When Ba₂Cl₅ in Ibam is calculated with PET-MAD-S 1.6 (machine-learned potential), the atomic volume is 28.3 Å^3/atom.